First-principles data

[r²SCAN] BaPdAuIn [No. 160]: plasma frequency ω_p = 5.04 eV, root-mean-square Fermi velocity = 7.54 ×10⁵ m/s, ρλ = 16.0 ×10⁻¹⁶ Ω m², minimum unscreened plasma frequency = 2.54 eV, highest plasma frequency ω_p in any direction = 5.91 eV, product of bulk resistivity and mean free path (ρ_0λ) along the optimal axis = 12.2 ×10⁻¹⁶ Ω m²
[r²SCAN] MnAu8 [No. 139]: plasma frequency ω_p = 6.00 eV, root-mean-square Fermi velocity = 8.39 ×10⁵ m/s, ρλ = 12.2 ×10⁻¹⁶ Ω m², minimum unscreened plasma frequency = 5.89 eV, highest plasma frequency ω_p in any direction = 6.21 eV, product of bulk resistivity and mean free path (ρ_0λ) along the optimal axis = 11.8 ×10⁻¹⁶ Ω m²